First-principles data

Task: estimate the ωB97X-D3(BJ) result for the gas-phase ligand-exchange TS for MoCl₄ + Zn(C₂H₅)₂ → Mo(C₂H₅)Cl₃ + Zn(C₂H₅)Cl (on the triplet surface).
Answer: d(Zn–Cl) of the forming bond 2.34 Å and MBO(Zn···Cl) for the bond being formed 0.53